First-principles data

Compound	Space group	Theory	Calculated lowest direct bandgap [eV]	experimental value
tetragonal TlS	I4/mcm	DFT-HSE06	1.48	TlS (TlS II, α-NaFeO2 type, R-3m): optical gap 1.0 eV (298 K, high-pressure phase retained at ambient pressure, uncertainty 0.1 eV, optical absorption)